Simulation summary

lithia [Pnma, No. 62], -0.5% axial strain in the [010] direction by r2SCAN+D4 → elastic strain energy 0.099 meV/atom, uniaxial tensile stress (negative in compression) -0.849 GPa